Formula & Space group & Method & Computed band gap [eV] \\
\hline
Ag1 F3 Rb1 Tl1 & P2_1/m, #11 & HSE06 & 2.27 \\